Calculated properties

With PBEsol on HSE06 geometries, we obtain for the point defect Pd(Zr) in monoclinic zirconia (charge +1, spin 1/2, about C1 symmetry, nucleus: Zr with 7 O at 2.03 to 2.39 Å, 2.39 Å from the atom with the most spin) (remark: hardly checked against measurements for such a metal; a lower, rearranged state exists; the isotropic part is numerically unsure by about 3 MHz; the isotropic part lacks core polarization) an isotropic ⁹¹Zr hyperfine coupling a of 5.52 MHz.